LuMnF7 [P21/m] by r2SCAN+U → energy of formation -3.35 eV/atom
Sr2Ni3PdAs4 [P-4m2] by DFT (r2SCAN) → energy of formation -0.74 eV/atom
cubic K2CuFeCl6 [Fm-3m] by r2SCAN+U → energy of formation -1.46 eV/atom
C15 ThOs2 by DFT (r2SCAN) → energy of formation -0.25 eV/atom
orthorhombic RbEuMnO3 [Cmcm] by r2SCAN+U → energy of formation -2.29 eV/atom
monoclinic La8RuRh2 [C2/m] by DFT (r2SCAN) → energy of formation -0.38 eV/atom
orthorhombic Sc6Zn2In [Immm] by DFT (r2SCAN) → energy of formation -0.30 eV/atom
monoclinic Hf2CuGe2 [C2/m] by DFT (r2SCAN) → energy of formation -0.59 eV/atom